According to DD-PBE0 on r2SCAN geometries, amorphous Si4O5N2 with one added Na atom (q = +1 e, averaged over the simulation cells) (remark: not checked against measurements; a learned potential made the glass) has a barrier to migrate 10 Å from its lowest site of 0.87 eV.
At the RPBE ΔSCF on r2SCAN+rVV10 geometries level, an O atom (bonded to C, and to Ir of the surface) of intact adsorbed COS on bare Ir(111) (coverage 0.98 per nm²) (remark: not checked against measurements; at best metastable, as a reacted form is lower) shows a core-level O 1s binding-energy shift (relative to O bonded to C in gaseous COS, after adding the adsorbate-free surface's work function) of -3.54 eV.
According to r2SCAN+rVV10 with spin–orbit coupling, a single-atom H adsorbate on free-standing puckered SnS monolayer (remark: one charge is never the lowest in HSE06 (negative U); such values missed their lab check) has a transition level above valence band (+1/0) of 1.13 eV, a transition level below conduction band (+1/0) of 0.65 eV, a transition level relative to the vacuum level (+1/0) of -3.83 eV, a transition level above valence band (0/-1) of 0.83 eV, a transition level below conduction band (0/-1) of 0.95 eV and a transition level relative to the vacuum level (0/-1) of -4.13 eV.
At the rev-vdW-DF2 level, Pt(CH2)(CH3)(CO)2 adsorbed on Si-terminated PtSi(011) (axes b < a < c) shows a shortest bond from adsorbate Pt to surface Si of 2.46 Å, a shortest bond from adsorbate Pt to surface Pt of 3.04 Å, a shortest bond from adsorbate C to surface Si of 1.84 Å, a longest Pt-C bond length within the adsorbate of 2.26 Å and a C-O bond length within the adsorbate of 1.15 Å.
According to rev-vdW-DF2, a 4-layer stack of BN in Ab Ca Bc Cb stacking (sites lettered from the bottom, anions in capitals) (remark: not checked against measurements) has a mean electrostatic potential at layer 2's atoms minus layer 1's (from the bottom) of -108.0 mV, a mean electrostatic potential at layer 3's atoms minus layer 2's (from the bottom) of -138.0 mV and a mean electrostatic potential at layer 4's atoms minus layer 3's (from the bottom) of -30.5 mV.
At the r2SCAN meta-GGA level, a Ga atom (bonded to 4 O; 3.25 Å from the defect) at interstitial H (charge -1; as H on metal; nearest metals Ga at 1.5 Å, Ga at 2.0 Å, Ga at 3.2 Å, Zn at 3.3 Å and Ga at 3.6 Å) in amorphous Ga-Zn-O with Ga:Zn = 5:1 (remark: such values missed their lab check; a learned potential made the glass; usually not the lowest form at this charge; includes a lasting rearrangement of the glass) shows a quadrupole coupling C_Q of ⁷¹Ga of -24.6 MHz and a field-gradient asymmetry η of 0.41.
According to ωB97M(2)//PBE0-D3(BJ), the gas-phase reaction Sb(NMe2)3 → SbH(NMe2)2 + MeN=CH2 (remark: not checked against measurements) has an activation enthalpy at 298 K (one step) of 248.8 kJ/mol.
At the r2SCAN on r2SCAN+rVV10 geometries level, an N atom (bonded to H, N and C) of intact adsorbed benzotriazole on adsorbate-free Si(100) with buckled Si-Si dimers in a p(2×2) arrangement (surface concentration Γ = 0.85 nm⁻²) (remark: less sure, as electrons probably drifted into a level that the hole pulls down) shows a Bader charge of N (with the core hole, counting its charge) of -0.97 e and an adsorbate's gain of Bader electrons with the core hole (which overstates the charge transfer) of 0.50.
At the r2SCAN meta-GGA level, an In atom (bonded to 6 O; 3.49 Å from the defect) at an O vacancy holding two H (charge +2; as one H on metal and a hydroxyl; the missing O was bonded to 3 Zn; nearest metals Zn at 1.8 Å, Zn at 2.2 Å, Zn at 2.5 Å, Zn at 3.2 Å and In at 3.7 Å) in amorphous InGaZnO4 (cooled at 270 K/ps) (remark: such values missed their lab check, which had only other elements; a learned potential made the glass) shows a quadrupole coupling C_Q of ¹¹⁵In of 157 MHz and a field-gradient asymmetry η of 0.72.
At the r2SCAN+rVV10 level, tetragonal (P42/nmc) HfO2 with Y on 12.5% of the cation sites and F on 6.25% of the anion sites (stress-free, one quasi-random Hf28Y4O60F4 cell) (remark: the tetragonal cell is distorted, and is tetragonal only on average) shows an effective coordination number of Y of 7.5, a mean bond length of Y of 2.310 Å, an effective coordination number of Hf of 6.6, a mean bond length of Hf of 2.131 Å, an effective coordination number of O of 3.4 and a mean bond length of O of 2.146 Å.
At the r2SCAN-D4//ωB97X-D3(BJ) level, gaseous Mo(OEt) (name: ethoxomolybdenum) (remark: not checked against measurements; an electronic state is unsure) shows a vertical ionization energy of 7.26 eV.
According to HSE06 at r2SCAN's lattice, Al on Si's site next to Si on N's site in beta-Si3N4 in P63/m (charge +4, Cs symmetry, local vibrational mode: the 3rd highest of 3, mostly of atoms other than the defect's Al, in a phonon gap) (remark: its lab check passed, but had no case like this; may lie within the host's longitudinal optical band) has a harmonic wavenumber of 781 cm-1.
At the HSE06-D3(BJ)//r2SCAN+rVV10 level, the reaction O-H* + InMe2(dmp) → O-InMe(dmp)* + CH4 (first ligand exchange; dmp = 3-dimethylaminopropyl) on hydroxylated β-Ga2O3(010) with 5.8 terminal and 5.8 bridging OH/nm² (cell cross-section 1.37 nm² parallel to the surface) (remark: not checked against measurements; other bonds change too) shows a reaction energy (from the separated reactants to the separated products) of -1.63 eV, a reaction energy (from the separated reactants to the adsorbed products, before desorption) of -1.85 eV and a desorption energy of the gaseous product of 0.22 eV.
At the transition-state theory on optB88-vdW//r2SCAN+rVV10 (no better than guessing on published processes) level, the initial uptake of tetrakis(dimethylamido)hafnium after the inhibitor 1,2,4-triazole (100 Pa; a full layer wherever it stays) on uncovered W(110) vs. NH2/NH-terminated amorphous Si3N4 (4.3 and 4.3 per nm² respectively) (p_precursor = 10 Pa) (remark: r2SCAN+rVV10 missed its lab check on sticking probabilities; first steps on ideal surfaces, not a film's selectivity; one patch of a glass that a learned potential made; the slab has a lower form; this approach missed its lab check on selectivity; uptake on W(110) may be too high) shows a log10 of the uptake rate on W(110) over that on Si3N4 (150 °C) of 0.3, a log10 of the uptake rate on W(110) over that on Si3N4 (250 °C) of 1.9 and a log10 of the uptake rate on W(110) over that on Si3N4 (350 °C) of 11.3.
According to RPA@PBEsol//rev-vdW-DF2, tetragonal WSi2 in I4/mmm (remark: not checked against measurements) has an energy of formation of -0.31 eV/atom. As measured, it has a formation enthalpy of -91.8 kJ/mol.
At the r2SCAN meta-GGA level, tetragonal SnO2 (P42/mnm) doped with 8.6×10²⁰ cm⁻³ Si (3.12% of the Sn sites) (neutral dopants in a periodic supercell, undoped r2SCAN lattice parameters, without SOC) (remark: not checked against measurements) shows a number of free carriers per dopant in the host's bands of 0.00.
At the PBEsol ΔSCF on r2SCAN+rVV10 geometries level, a surface Ru atom (bonded to 6 Al and 4 Ru, and to C and Pt of the adsorbate; 0.2 Å above the adsorbate-free surface's top heavy atom) beside reacted Pt(MeCp)Me3 (split into C8H12Pt (on Al and Ru), CH3 (on Al and Ru) and H (on Ru)) on clean RuAl(110) (surface concentration Γ = 1.00 nm⁻²) (remark: its lab check passed, but had no case like this; its calibration, in a metal, may not carry over; other products may be lower) shows a core-level Ru 3d5/2 binding energy (from the Fermi level, calibrated to one measured line) of 279.00 eV.
At the r2SCAN on r2SCAN+rVV10 geometries level, one H2O molecule in amorphous SiO2 structure of typical density obtained via bond-switching moves (at one cell's limiting aperture, a ring window of 8 Si and 8 O atoms, centered 1.98 Å from the closest atom of the undeformed glass, nearest contact H–O 1.60 Å) (remark: not checked against measurements; the glass is a bond-switching model) shows a barrier to permeation (highest point of the easiest path through the glass, relative to the free gas) of 0.65 eV and a barrier to diffusion (highest point of the easiest path through the glass, relative to the lowest site) of 1.07 eV.
According to LAK on r2SCAN geometries, an O atom (bonded to 1 In and 2 Zn; 2.72 Å from the defect) at interstitial H (charge -1; as H on metal; nearest metals Zn at 1.7 Å, In at 1.9 Å, Ga at 2.4 Å, Zn at 3.2 Å and In at 3.3 Å) in In-Ga-Zn oxide (amorphous, 3:1:2 metal atomic ratio) (remark: such values missed their lab check; a learned potential made the glass; usually not the lowest form at this charge) has a quadrupole coupling C_Q of ¹⁷O of 4.37 MHz.
At the r2SCAN meta-GGA level, interstitial H in amorphous In-Ga-Zn oxide (In:Ga:Zn = 5:1:3) (24 sampled sites that can trap electrons, Fermi level at the conduction band minimum) (remark: a learned potential made the glass) shows a share of sites whose stable charge is +1 of 100 %.
At the ωB97X-D3(BJ) level, gaseous Hf(NEt2)3 (name: tris(diethylamido)hafnium) shows a Hirshfeld charge on the Hf atom of 0.45 e, a least positive Hirshfeld charge on one diethylamido ligand of -0.15 e, a most positive Hirshfeld charge on one diethylamido ligand of -0.14 e, a Hirshfeld spin population on the Hf atom of 0.84 and a Hirshfeld spin population on each diethylamido ligand of 0.06.
According to HSE06 hybrid DFT, O vacancy with added S near the amorphous Al2O3/amorphous InGaZn4O7 interface (0.2 Å into the a-Al2O3 from interface 1) (remark: one site in one model) has a net spin moment (charge state +4) of 0.00 μB, a length of the S atom's shortest bond, to O (charge state +4) of 1.573 Å and an intrinsic atomic orbital (IAO) charge of the S atom (charge state +4) of 0.82 e.
At the harmonic transition-state theory on RPBE//rev-vdW-DF2 level, the reaction Al(acac)(CH3)2* → Al(CH3)2* + acac* on Ru(0001) (acac: acetylacetonate) (remark: only an estimate, as no saddle converged; further bonds break past the saddle) shows a log10 of the backward rate constant in s⁻¹ (300 °C, per site at unit coverages) of 9.1 and a log10 of the reaction probability per collision from the gas (300 °C) of -18.0.
At the ωB97X-D3(BJ) level, the product complex of the gas-phase ligand exchange Al(CH3)2Cl + AlCl3 → Al(CH3)Cl2 + Al(CH3)Cl2 (singlet state) shows a Al-C distance (bond that the reaction breaks) of 4.24 Å, a Al-C Mayer bond order (bond that the reaction breaks) of 0.00, a Al-Cl distance (bond that the reaction breaks) of 2.28 Å, a Al-Cl Mayer bond order (bond that the reaction breaks) of 0.66, a Al-Cl distance (bond that the reaction forms) of 2.28 Å and a Al-Cl Mayer bond order (bond that the reaction forms) of 0.67.
According to r2SCAN+rVV10, a B atom (bonded to 3 H, and to 3 Rh of the surface) of intact adsorbed BH3 on adsorbate-free Rh(111) (surface concentration Γ = 1.01 nm⁻²) has a bond length B-H of 1.33 Å, a bond length B-Rh (to the surface) of 2.09 Å and a height above the adsorbate-free surface's top heavy atom of 1.4 Å.
At the r2SCAN meta-GGA level, interstitial C at the coincidence interface of RuAl(110) with Ti-terminated TiN(111) (ground-state interstitial site, one solute per 1.64 nm² of interface, 13:21 surface-cell match, rotation angle 11.3°, TiN under 1.7% and -1.2% in-plane strain) (remark: not checked against measurements; an idealized interface, with no sites tried inside the TiN) shows a segregation energy from an interstitial site in bulk RuAl (negative if bound) of -1.73 eV.
At the LAK level, CaPd2Ge2 in I4/mmm (r2SCAN structure) shows a mean Fermi velocity of 6.88 ×10⁵ m/s.
At the HSE06 on r2SCAN+rVV10 geometries level, polar o-HfO2 with 6.25% of the cations replaced by Ce (0% biaxially strained (111) film, disorder represented by a single Hf30Ce2O64 SQS, concerted polarization flip via Pbcm as the oxygens pass between cations from one side of their plane to the other) (remark: not checked against measurements) shows a switching barrier of 195.4 meV per formula unit.
According to r2SCAN on HSE06 geometries, Al_Ti in rutile (TiO2) (charge 0, spin 1/2, about C1 symmetry, nucleus: Ti with 6 O at 1.82 to 2.16 Å, 2.16 Å from the atom with the most spin) (remark: in a test radical the isotropic part was over 25% off the all-electron value) has an isotropic ⁴⁷Ti hyperfine coupling a of 3.51 MHz and an axial ⁴⁷Ti hyperfine coupling b (A∥ = a + 2b) of 0.22 MHz.
According to B2GP-PLYP-D3(BJ)//ωB97X-D3(BJ), the gas-phase dissociative electron attachment e⁻ + CoCl2(PMe3) → CoCl(PMe3)⁻ + Cl (remark: not checked against measurements; a ground state's spin is unsure; spin-contaminated; an electronic state is unsure) has a thermochemical threshold energy at 0 K of 3.44 eV.
At the CCSD(T)//ωB97X-D3(BJ) level, the gas-phase dissociation GaMe2 → GaMe + CH3 (remark: not checked against measurements) shows a bond dissociation energy at 0 K of 1.35 eV.
At the transition-state theory on optB88-vdW//r2SCAN+rVV10 level, the reaction Ru(tmm)(CO)3 → Ru(tmm)(CO)2* + CO (Ru(tmm)(CO)3 = tricarbonyl(trimethylenemethane)ruthenium) at a full inhibitor layer of acetic acid (bound by AcOH + OH* → C2H3O2* + H2O; 5.7 per nm²) on OH-terminated wz-CoO(0001), 5.7 bridge-bonded OH per nm², a model for cobalt's native oxide (1.40 nm² slab cell, gas phase at 10 Pa) (remark: not checked against measurements; from a constrained structure, not a true saddle; this method nearly closes the oxide's gap; with estimated vibrations) shows a log10 of the rate constant of the reaction from the adsorbed state in s⁻¹ (250 °C) of -37.5.